Relaxed structures from a DFT study of Rh on Ni's site at the 1/2⟨110⟩ edge dislocation in Ni (Fm-3m)

They can include metastable forms and reference structures, such as a clean host or a free molecule. Learned potentials proposed many of the starting structures, and made any amorphous part.

The defect in the dipole's cell (Ni743Rh, net moment 478.6 μB), relaxed in RPBE with the first 502 atoms held:
744
Lattice="39.1815 0 0 0.065 24.6281 2.177 0 0 8.7077" pbc="T T T"
Ni 13.014 1.258 0.639
Ni 28.683 6.847 0.636
Ni 23.668 6.92 0.636
Ni 26.174 6.865 0.636
Ni 31.193 6.863 0.636
Ni 33.701 6.915 0.635
Ni 21.172 7.009 0.636
Ni 36.202 7.001 0.634
Ni 18.698 7.128 0.649
Ni 38.684 7.111 0.64
Ni 26.06 0.731 0.725
Ni 28.665 0.705 0.728
Ni 31.269 0.728 0.726
Ni 23.46 0.802 0.715
Ni 33.866 0.796 0.716
Ni 20.858 0.911 0.698
Ni 36.464 0.9 0.699
Ni 18.248 1.038 0.679
Ni 39.068 1.021 0.682
Ni 15.633 1.165 0.658
Ni 1.95 7.242 0.672
Ni 16.267 7.271 0.694
Ni 4.35 7.377 0.751
Ni 13.881 7.39 0.792
Ni 6.726 7.414 0.866
Ni 9.112 7.386 0.933
Ni 11.504 7.396 0.901
Ni 17.029 3.124 1.344
Ni 3.725 3.226 1.322
Ni 14.4 3.247 1.309
Ni 6.372 3.305 1.284
Ni 9.052 3.316 1.261
Ni 11.738 3.307 1.273
Ni 25.069 15.135 1.347
Ni 24.807 2.797 1.403
Ni 27.382 2.752 1.409
Ni 29.956 2.751 1.409
Ni 32.53 2.794 1.404
Ni 22.227 2.881 1.39
Ni 35.106 2.874 1.392
Ni 19.637 2.994 1.37
Ni 37.691 2.981 1.375
Ni 1.107 3.103 1.352
Ni 24.971 8.947 1.364
Ni 27.45 8.913 1.356
Ni 29.931 8.911 1.356
Ni 32.411 8.943 1.363
Ni 22.498 9.021 1.375
Ni 34.887 9.013 1.372
Ni 20.04 9.131 1.393
Ni 37.35 9.117 1.386
Ni 0.614 9.246 1.412
Ni 17.6 9.268 1.424
Ni 32.336 15.127 1.351
Ni 22.64 15.215 1.405
Ni 34.765 15.207 1.408
Ni 20.211 15.354 1.45
Ni 15.171 9.404 1.471
Ni 12.743 9.474 1.529
Ni 17.768 15.489 1.479
Ni 7.706 5.32 1.839
Ni 10.4 5.315 1.826
Ni 4.979 5.29 1.928
Ni 13.115 5.297 1.888
Ni 28.704 17.22 1.934
Ni 18.449 5.08 2.047
Ni 2.304 5.186 2.016
Ni 15.824 5.208 1.991
Ni 26.314 17.205 1.98
Ni 31.092 17.194 1.988
Ni 26.131 4.813 2.101
Ni 28.675 4.793 2.104
Ni 31.219 4.811 2.102
Ni 23.583 4.872 2.093
Ni 33.765 4.868 2.095
Ni 21.026 4.964 2.076
Ni 36.318 4.956 2.081
Ni 38.884 5.065 2.058
Ni 23.775 11.042 2.103
Ni 26.235 10.99 2.083
Ni 28.695 10.974 2.074
Ni 31.156 10.986 2.083
Ni 33.618 11.035 2.101
Ni 21.322 11.14 2.126
Ni 36.073 11.129 2.122
Ni 23.938 17.223 2.092
Ni 33.468 17.216 2.102
Ni 18.88 11.273 2.152
Ni 16.441 11.41 2.183
Ni 21.547 17.353 2.184
Ni 19.109 17.493 2.223
Ni 27.405 23.308 2.239
Ni 30.05 23.306 2.238
Ni 24.772 23.355 2.228
Ni 32.679 23.351 2.227
Ni 35.293 23.446 2.207
Ni 22.154 23.455 2.208
Ni 19.539 23.582 2.188
Ni 16.931 23.709 2.169
Ni 16.941 1.103 2.846
Ni 14.324 1.217 2.825
Ni 29.938 6.85 2.813
Ni 24.92 6.888 2.813
Ni 27.428 6.852 2.813
Ni 32.447 6.885 2.813
Ni 22.418 6.961 2.812
Ni 34.953 6.954 2.812
Ni 19.931 7.065 2.817
Ni 37.446 7.053 2.812
Ni 0.732 7.174 2.829
Ni 17.476 7.196 2.843
Ni 27.479 13.049 2.788
Ni 29.92 13.046 2.789
Ni 25.035 13.074 2.814
Ni 32.365 13.067 2.815
Ni 34.812 13.142 2.85
Ni 22.589 13.151 2.85
Ni 27.362 0.712 2.904
Ni 29.968 0.711 2.905
Ni 24.76 0.761 2.898
Ni 32.568 0.757 2.899
Ni 35.164 0.845 2.885
Ni 22.16 0.853 2.884
Ni 19.554 0.973 2.865
Ni 37.765 0.959 2.868
Ni 3.156 7.313 2.882
Ni 15.07 7.342 2.914
Ni 20.15 13.279 2.883
Ni 17.709 13.417 2.911
Ni 5.539 7.412 2.986
Ni 12.693 7.405 3.028
Ni 20.642 19.477 3.014
Ni 18.051 19.599 2.978
Ni 7.917 7.398 3.088
Ni 10.31 7.385 3.107
Ni 34.149 19.347 3.078
Ni 23.295 19.355 3.089
Ni 26.022 19.294 3.191
Ni 28.723 19.287 3.222
Ni 31.426 19.287 3.182
Ni 7.709 3.316 3.446
Ni 10.396 3.313 3.439
Ni 38.988 3.041 3.541
Ni 18.335 3.058 3.535
Ni 2.413 3.166 3.515
Ni 15.718 3.189 3.505
Ni 5.044 3.275 3.48
Ni 13.074 3.287 3.467
Ni 26.21 8.926 3.536
Ni 28.69 8.908 3.532
Ni 31.171 8.923 3.536
Ni 23.733 8.979 3.546
Ni 33.65 8.973 3.544
Ni 26.282 15.124 3.499
Ni 28.702 15.123 3.478
Ni 31.123 15.117 3.502
Ni 28.669 2.746 3.586
Ni 23.518 2.835 3.574
Ni 26.095 2.769 3.584
Ni 31.243 2.767 3.585
Ni 33.817 2.83 3.576
Ni 20.934 2.935 3.558
Ni 36.397 2.925 3.561
Ni 21.267 9.072 3.56
Ni 36.121 9.061 3.555
Ni 18.818 9.197 3.583
Ni 38.576 9.179 3.574
Ni 16.385 9.34 3.623
Ni 23.854 15.164 3.553
Ni 33.551 15.156 3.557
Ni 21.427 15.282 3.606
Ni 35.98 15.273 3.609
Ni 18.992 15.424 3.644
Ni 13.957 9.45 3.677
Ni 16.54 15.546 3.665
Ni 32.739 21.32 3.747
Ni 22.068 21.431 3.714
Ni 35.373 21.423 3.711
Ni 19.453 21.563 3.685
Ni 16.857 21.684 3.663
Ni 24.708 21.325 3.751
Ni 27.382 21.292 3.781
Ni 30.07 21.288 3.779
Ni 9.055 5.318 4.001
Ni 11.751 5.312 4.023
Ni 6.346 5.315 4.052
Ni 14.48 5.262 4.12
Ni 27.507 17.217 4.121
Ni 29.9 17.211 4.126
Ni 19.742 5.019 4.241
Ni 37.598 5.008 4.248
Ni 0.997 5.125 4.218
Ni 17.145 5.144 4.201
Ni 3.63 5.245 4.156
Ni 25.125 17.199 4.21
Ni 32.28 17.189 4.22
Ni 24.858 4.838 4.275
Ni 27.404 4.798 4.28
Ni 29.947 4.797 4.28
Ni 32.491 4.835 4.277
Ni 22.306 4.915 4.263
Ni 35.04 4.909 4.266
Ni 25.005 11.011 4.269
Ni 27.465 10.979 4.253
Ni 29.926 10.977 4.254
Ni 32.387 11.005 4.269
Ni 22.548 11.086 4.291
Ni 34.847 11.077 4.288
Ni 20.1 11.204 4.315
Ni 37.297 11.19 4.31
Ni 17.661 11.343 4.344
Ni 22.747 17.28 4.322
Ni 34.66 17.274 4.329
Ni 15.63 23.765 4.337
Ni 15.22 11.467 4.377
Ni 20.335 17.426 4.386
Ni 17.874 17.554 4.407
Ni 26.086 23.325 4.412
Ni 28.728 23.302 4.417
Ni 31.367 23.322 4.411
Ni 23.463 23.399 4.395
Ni 33.986 23.393 4.394
Ni 20.846 23.517 4.375
Ni 36.598 23.506 4.375
Ni 18.234 23.647 4.355
Ni 18.248 1.038 5.032
Ni 39.068 1.021 5.036
Ni 15.633 1.165 5.012
Ni 13.014 1.258 4.993
Ni 28.683 6.847 4.99
Ni 23.668 6.92 4.989
Ni 26.174 6.865 4.99
Ni 31.193 6.863 4.99
Ni 33.701 6.915 4.989
Ni 21.172 7.009 4.99
Ni 36.202 7.001 4.988
Ni 18.698 7.128 5.003
Ni 38.684 7.111 4.994
Ni 1.95 7.242 5.026
Ni 16.267 7.271 5.048
Ni 28.699 13.046 4.962
Ni 23.811 13.104 5.009
Ni 26.257 13.056 4.975
Ni 31.142 13.051 4.976
Ni 33.589 13.097 5.01
Ni 21.369 13.211 5.044
Ni 36.033 13.2 5.043
Ni 26.06 0.731 5.079
Ni 28.665 0.706 5.082
Ni 31.269 0.728 5.08
Ni 23.46 0.802 5.069
Ni 33.866 0.796 5.069
Ni 20.858 0.911 5.052
Ni 36.464 0.9 5.053
Ni 4.35 7.376 5.105
Ni 13.881 7.39 5.146
Ni 18.93 13.349 5.075
Ni 16.486 13.479 5.1
Ni 16.768 19.653 5.144
Ni 6.726 7.414 5.22
Ni 21.957 19.413 5.221
Ni 35.48 19.403 5.214
Ni 19.341 19.54 5.171
Ni 9.112 7.386 5.287
Ni 11.504 7.395 5.255
Ni 24.656 19.314 5.321
Ni 32.793 19.306 5.309
Ni 27.377 19.29 5.393
Ni 30.069 19.285 5.389
Ni 6.372 3.305 5.638
Ni 9.051 3.316 5.615
Ni 11.738 3.307 5.626
Ni 22.227 2.881 5.744
Ni 35.106 2.874 5.746
Ni 19.637 2.994 5.724
Ni 37.691 2.981 5.728
Ni 1.107 3.103 5.706
Ni 17.029 3.124 5.698
Ni 3.725 3.226 5.675
Ni 14.4 3.247 5.663
Ni 24.971 8.947 5.717
Ni 27.45 8.913 5.71
Ni 29.931 8.911 5.71
Ni 32.411 8.943 5.716
Ni 22.498 9.021 5.729
Ni 34.887 9.013 5.726
Ni 20.04 9.131 5.746
Ni 37.35 9.117 5.739
Ni 25.069 15.135 5.701
Ni 27.492 15.124 5.66
Ni 29.911 15.119 5.662
Ni 32.336 15.127 5.705
Ni 24.807 2.797 5.757
Ni 27.382 2.752 5.762
Ni 29.956 2.751 5.763
Ni 32.53 2.794 5.758
Ni 0.614 9.246 5.765
Ni 17.6 9.268 5.778
Ni 15.171 9.404 5.825
Ni 22.64 15.215 5.758
Ni 34.765 15.207 5.761
Ni 20.211 15.354 5.804
Ni 17.768 15.489 5.833
Ni 18.153 21.625 5.85
Ni 12.743 9.474 5.883
Ni 26.041 21.301 5.946
Ni 31.409 21.295 5.943
Ni 23.384 21.371 5.908
Ni 34.06 21.365 5.905
Ni 20.758 21.497 5.875
Ni 28.726 21.289 5.962
Ni 7.706 5.32 6.193
Ni 10.4 5.315 6.18
Ni 13.115 5.297 6.241
Ni 15.824 5.208 6.345
Ni 4.98 5.29 6.282
Ni 26.314 17.205 6.333
Ni 28.704 17.22 6.288
Ni 31.092 17.194 6.342
Ni 23.583 4.872 6.447
Ni 33.765 4.868 6.449
Ni 21.026 4.964 6.43
Ni 36.318 4.956 6.435
Ni 18.449 5.08 6.401
Ni 38.884 5.065 6.412
Ni 2.304 5.186 6.37
Ni 26.235 10.99 6.437
Ni 28.695 10.974 6.428
Ni 31.156 10.986 6.437
Ni 23.938 17.223 6.446
Ni 26.131 4.813 6.455
Ni 28.675 4.793 6.458
Ni 31.219 4.811 6.456
Ni 23.775 11.042 6.457
Ni 33.618 11.035 6.455
Ni 21.322 11.14 6.479
Ni 36.073 11.129 6.476
Ni 18.88 11.273 6.506
Ni 16.441 11.41 6.537
Ni 33.468 17.216 6.456
Ni 21.547 17.353 6.537
Ni 19.539 23.582 6.542
Ni 16.931 23.709 6.523
Ni 19.109 17.493 6.577
Ni 27.405 23.308 6.593
Ni 30.05 23.306 6.592
Ni 24.772 23.355 6.582
Ni 32.679 23.351 6.581
Ni 35.293 23.446 6.561
Ni 22.154 23.455 6.562
Ni 27.479 13.049 7.142
Ni 29.92 13.046 7.142
Ni 35.164 0.845 7.239
Ni 22.16 0.853 7.238
Ni 19.554 0.973 7.219
Ni 37.765 0.959 7.222
Ni 16.941 1.103 7.2
Ni 14.324 1.217 7.179
Ni 29.938 6.85 7.167
Ni 24.92 6.888 7.167
Ni 27.428 6.852 7.167
Ni 32.447 6.885 7.167
Ni 22.418 6.961 7.166
Ni 34.953 6.954 7.166
Ni 19.931 7.065 7.171
Ni 37.446 7.053 7.167
Ni 0.732 7.174 7.183
Ni 17.476 7.196 7.197
Ni 3.156 7.313 7.236
Ni 25.035 13.074 7.168
Ni 32.365 13.067 7.169
Ni 34.812 13.142 7.204
Ni 22.589 13.151 7.204
Ni 20.15 13.279 7.237
Ni 27.362 0.712 7.258
Ni 29.968 0.711 7.259
Ni 24.76 0.761 7.252
Ni 32.568 0.757 7.253
Ni 15.07 7.342 7.268
Ni 5.539 7.412 7.34
Ni 17.709 13.417 7.265
Ni 18.051 19.599 7.332
Ni 7.917 7.398 7.442
Ni 12.694 7.405 7.382
Ni 34.149 19.347 7.432
Ni 23.294 19.354 7.442
Ni 20.642 19.477 7.368
Ni 10.31 7.385 7.461
Ni 26.022 19.294 7.545
Ni 31.426 19.287 7.536
Ni 28.723 19.288 7.576
Ni 5.044 3.275 7.834
Ni 7.709 3.316 7.8
Ni 10.396 3.314 7.793
Ni 13.074 3.287 7.821
Ni 28.702 15.123 7.833
Ni 28.669 2.746 7.94
Ni 23.518 2.835 7.928
Ni 26.095 2.769 7.938
Ni 31.243 2.767 7.939
Ni 33.817 2.83 7.93
Ni 20.934 2.935 7.912
Ni 36.397 2.925 7.915
Ni 38.988 3.041 7.895
Ni 18.335 3.058 7.889
Ni 2.413 3.167 7.869
Ni 15.718 3.19 7.859
Ni 26.21 8.926 7.89
Ni 28.69 8.908 7.886
Ni 31.171 8.923 7.89
Ni 23.733 8.979 7.9
Ni 33.65 8.973 7.898
Ni 21.267 9.072 7.914
Ni 36.121 9.061 7.909
Ni 18.818 9.197 7.937
Ni 38.576 9.179 7.928
Ni 26.282 15.124 7.853
Ni 31.123 15.117 7.856
Ni 23.854 15.164 7.907
Ni 33.551 15.156 7.911
Ni 16.385 9.34 7.977
Ni 13.957 9.45 8.031
Ni 21.427 15.282 7.961
Ni 35.98 15.273 7.963
Ni 18.992 15.424 7.998
Ni 16.54 15.546 8.019
Ni 19.453 21.563 8.038
Ni 16.857 21.684 8.016
Ni 24.707 21.325 8.105
Ni 27.382 21.292 8.135
Ni 30.069 21.288 8.133
Ni 32.739 21.32 8.101
Ni 22.068 21.431 8.067
Ni 35.373 21.423 8.065
Ni 6.346 5.315 8.406
Ni 9.054 5.318 8.355
Ni 11.751 5.312 8.377
Ni 3.63 5.245 8.51
Ni 14.48 5.262 8.474
Ni 27.507 17.217 8.475
Ni 29.901 17.211 8.48
Ni 24.858 4.838 8.629
Ni 27.404 4.798 8.634
Ni 29.947 4.797 8.635
Ni 32.491 4.835 8.631
Ni 22.306 4.915 8.617
Ni 35.04 4.909 8.62
Ni 19.742 5.019 8.595
Ni 37.598 5.008 8.602
Ni 0.997 5.125 8.572
Ni 17.145 5.144 8.556
Ni 25.005 11.011 8.623
Ni 27.465 10.979 8.608
Ni 29.926 10.976 8.608
Ni 32.387 11.005 8.623
Ni 22.548 11.086 8.645
Ni 34.847 11.077 8.642
Ni 25.125 17.2 8.564
Ni 32.28 17.189 8.575
Ni 20.1 11.204 8.669
Ni 37.297 11.19 8.664
Ni 17.661 11.343 8.698
Ni 15.22 11.467 8.731
Ni 22.747 17.28 8.676
Ni 34.66 17.274 8.683
Ni 20.335 17.426 8.74
Ni 23.463 23.399 8.749
Ni 33.986 23.393 8.749
Ni 20.846 23.517 8.729
Ni 36.598 23.506 8.729
Ni 18.234 23.647 8.709
Ni 15.63 23.765 8.691
Ni 17.874 17.554 8.761
Ni 26.086 23.325 8.766
Ni 28.728 23.303 8.771
Ni 31.367 23.322 8.765
Ni 28.699 13.046 9.315
Ni 26.258 13.056 9.329
Ni 31.142 13.051 9.331
Ni 23.811 13.104 9.363
Ni 33.589 13.097 9.364
Ni 21.369 13.211 9.398
Ni 36.033 13.2 9.397
Ni 18.93 13.349 9.429
Ni 16.486 13.479 9.454
Ni 19.341 19.54 9.525
Ni 16.768 19.653 9.498
Ni 21.957 19.413 9.576
Ni 35.48 19.403 9.569
Ni 24.656 19.314 9.675
Ni 27.377 19.289 9.747
Ni 30.069 19.285 9.744
Ni 32.793 19.306 9.663
Ni 27.492 15.124 10.014
Ni 29.911 15.119 10.016
Ni 20.758 21.497 10.229
Ni 18.153 21.625 10.204
Ni 26.041 21.301 10.3
Ni 28.726 21.289 10.316
Ni 31.409 21.295 10.297
Ni 23.384 21.371 10.262
Ni 34.06 21.365 10.259
Ni 5.108 1.247 0.642
Ni 7.735 1.298 0.629
Ni 10.38 1.3 0.629
Ni 2.494 1.145 0.663
Ni 3.046 9.38 1.454
Ni 5.475 9.47 1.511
Ni 37.193 15.341 1.451
Ni 0.453 15.471 1.479
Ni 2.91 15.576 1.493
Ni 5.378 15.628 1.497
Ni 15.31 15.595 1.495
Ni 7.889 15.663 1.505
Ni 10.363 15.69 1.512
Ni 12.839 15.662 1.505
Ni 7.902 9.484 1.558
Ni 10.321 9.479 1.565
Ni 38.518 11.255 2.146
Ni 6.521 23.876 2.141
Ni 9.125 23.903 2.139
Ni 11.73 23.881 2.142
Ni 1.776 11.387 2.175
Ni 4.219 11.495 2.209
Ni 6.668 11.545 2.244
Ni 13.998 11.509 2.218
Ni 35.859 17.345 2.189
Ni 38.296 17.478 2.225
Ni 1.585 17.591 2.233
Ni 16.634 17.608 2.233
Ni 4.066 17.681 2.232
Rh 6.609 17.739 2.232
Ni 11.643 17.744 2.232
Ni 14.142 17.693 2.233
Ni 9.153 17.759 2.232
Ni 37.902 23.569 2.189
Ni 1.324 23.692 2.171
Ni 3.922 23.801 2.153
Ni 14.33 23.814 2.152
Ni 11.553 11.55 2.251
Ni 9.112 11.556 2.261
Ni 3.8 1.201 2.83
Ni 6.419 1.279 2.811
Ni 9.056 1.304 2.805
Ni 11.701 1.286 2.81
Ni 1.188 1.085 2.85
Ni 37.252 13.265 2.881
Ni 0.511 13.398 2.908
Ni 2.959 13.514 2.931
Ni 15.261 13.53 2.934
Ni 7.869 19.834 2.948
Ni 10.403 19.814 2.942
Ni 12.943 19.774 2.947
Ni 5.418 13.585 2.954
Ni 7.883 13.618 2.97
Ni 10.344 13.626 2.97
Ni 12.803 13.599 2.955
Ni 36.789 19.465 3.01
Ni 0.19 19.584 2.977
Ni 2.745 19.689 2.958
Ni 15.491 19.702 2.958
Ni 5.284 19.791 2.952
Ni 1.832 9.314 3.608
Ni 38.413 15.409 3.644
Ni 3.965 21.777 3.649
Ni 6.55 21.842 3.637
Ni 11.701 21.844 3.639
Ni 14.276 21.781 3.647
Ni 9.133 21.872 3.638
Ni 4.26 9.436 3.659
Ni 6.689 9.485 3.715
Ni 9.111 9.481 3.744
Ni 11.531 9.48 3.729
Ni 1.682 15.529 3.665
Ni 4.149 15.619 3.679
Ni 14.075 15.634 3.677
Ni 6.633 15.653 3.704
Ni 9.12 15.693 3.693
Ni 11.599 15.682 3.687
Ni 37.981 21.549 3.684
Ni 1.39 21.669 3.664
Ni 0.557 11.322 4.337
Ni 2.62 23.753 4.34
Ni 5.22 23.843 4.322
Ni 7.822 23.895 4.315
Ni 10.431 23.901 4.319
Ni 13.031 23.853 4.323
Ni 2.997 11.448 4.369
Ni 5.443 11.528 4.405
Ni 12.775 11.536 4.413
Ni 7.89 11.555 4.434
Ni 10.332 11.556 4.437
Ni 37.074 17.414 4.389
Ni 0.353 17.538 4.409
Ni 2.838 17.64 4.41
Ni 5.336 17.714 4.434
Ni 12.887 17.723 4.409
Ni 15.387 17.655 4.41
Ni 7.882 17.753 4.434
Ni 10.385 17.756 4.409
Ni 39.203 23.631 4.357
Ni 2.494 1.144 5.017
Ni 5.108 1.246 4.996
Ni 7.734 1.297 4.983
Ni 10.379 1.299 4.983
Ni 38.472 13.333 5.072
Ni 1.734 13.46 5.097
Ni 4.189 13.558 5.119
Ni 6.651 13.604 5.146
Ni 9.113 13.628 5.149
Ni 11.573 13.617 5.141
Ni 14.033 13.571 5.122
Ni 1.47 19.638 5.144
Ni 4.022 19.732 5.129
Ni 14.215 19.742 5.129
Ni 6.578 19.794 5.119
Ni 9.13 19.817 5.12
Ni 11.672 19.798 5.122
Ni 38.086 19.526 5.168
Ni 3.046 9.381 5.808
Ni 37.194 15.342 5.805
Ni 0.455 15.472 5.833
Ni 2.915 15.58 5.848
Ni 15.309 15.595 5.849
Ni 2.682 21.721 5.832
Ni 15.565 21.736 5.831
Ni 5.261 21.807 5.815
Ni 12.988 21.817 5.819
Ni 7.838 21.855 5.809
Ni 10.414 21.859 5.813
Ni 5.475 9.471 5.865
Ni 7.901 9.485 5.912
Ni 10.321 9.48 5.919
Ni 5.391 15.651 5.864
Ni 7.877 15.688 5.871
Ni 10.359 15.693 5.866
Ni 12.837 15.663 5.859
Ni 36.679 21.486 5.874
Ni 0.097 21.61 5.851
Ni 38.518 11.255 6.499
Ni 1.776 11.388 6.529
Ni 35.861 17.345 6.542
Ni 37.901 23.569 6.543
Ni 1.323 23.692 6.525
Ni 3.922 23.799 6.506
Ni 14.33 23.814 6.506
Ni 6.521 23.876 6.492
Ni 9.124 23.901 6.492
Ni 11.73 23.881 6.497
Ni 4.219 11.496 6.563
Ni 6.668 11.545 6.6
Ni 11.553 11.55 6.604
Ni 13.998 11.509 6.572
Ni 9.111 11.557 6.615
Ni 38.301 17.478 6.579
Ni 1.595 17.591 6.587
Ni 16.633 17.608 6.587
Ni 4.086 17.68 6.586
Ni 6.609 17.738 6.585
Ni 11.634 17.744 6.586
Ni 14.137 17.693 6.587
Ni 9.133 17.758 6.586
Ni 1.189 1.083 7.203
Ni 3.8 1.2 7.183
Ni 6.419 1.279 7.165
Ni 9.056 1.303 7.158
Ni 11.7 1.285 7.163
Ni 37.252 13.265 7.235
Ni 0.51 13.398 7.262
Ni 2.959 13.513 7.284
Ni 15.261 13.53 7.288
Ni 5.419 13.589 7.307
Ni 7.883 13.623 7.324
Ni 10.344 13.625 7.323
Ni 12.804 13.599 7.309
Ni 0.192 19.583 7.331
Ni 2.75 19.686 7.311
Ni 15.49 19.701 7.312
Ni 5.302 19.766 7.292
Ni 7.853 19.809 7.288
Ni 10.398 19.81 7.295
Ni 12.941 19.774 7.301
Ni 36.79 19.465 7.364
Ni 1.831 9.313 7.961
Ni 4.26 9.435 8.012
Ni 38.413 15.408 7.998
Ni 1.681 15.528 8.018
Ni 4.148 15.618 8.029
Ni 14.075 15.633 8.031
Ni 6.633 15.672 8.039
Ni 9.121 15.692 8.042
Ni 11.6 15.681 8.039
Ni 37.982 21.549 8.038
Ni 1.392 21.667 8.017
Ni 3.974 21.767 7.998
Ni 6.55 21.843 7.982
Ni 11.699 21.842 7.992
Ni 14.275 21.78 8.001
Ni 9.125 21.861 7.987
Ni 6.689 9.484 8.069
Ni 9.112 9.48 8.098
Ni 11.531 9.479 8.083
Ni 0.556 11.321 8.69
Ni 2.995 11.444 8.721
Ni 37.074 17.414 8.743
Ni 5.337 17.714 8.736
Ni 7.881 17.753 8.737
Ni 39.204 23.631 8.711
Ni 2.624 23.748 8.692
Ni 5.221 23.842 8.676
Ni 7.822 23.894 8.669
Ni 10.427 23.896 8.67
Ni 13.03 23.853 8.677
Ni 5.443 11.527 8.758
Ni 12.775 11.535 8.766
Ni 7.891 11.554 8.787
Ni 10.334 11.551 8.789
Ni 0.353 17.537 8.762
Ni 2.838 17.639 8.764
Ni 12.887 17.722 8.763
Ni 15.387 17.654 8.763
Ni 10.384 17.755 8.763
Ni 38.471 13.332 9.426
Ni 1.733 13.459 9.45
Ni 4.184 13.55 9.47
Ni 6.651 13.605 9.492
Ni 9.118 13.618 9.5
Ni 11.575 13.615 9.494
Ni 14.033 13.571 9.476
Ni 38.086 19.526 9.522
Ni 1.472 19.637 9.497
Ni 4.024 19.732 9.478
Ni 14.215 19.742 9.482
Ni 6.577 19.814 9.454
Ni 9.128 19.817 9.468
Ni 11.67 19.797 9.474
Ni 36.68 21.486 10.227
Ni 0.098 21.61 10.204
Ni 2.683 21.721 10.184
Ni 15.565 21.736 10.185
Ni 5.26 21.812 10.169
Ni 12.987 21.816 10.172
Ni 7.84 21.86 10.164
Ni 10.413 21.858 10.166
